Computed values

Mn-Al compound MnAl (Pm3̄m)
functional: PBEsol+U
total magnetic moment per atom: 0.9 μ_B/atom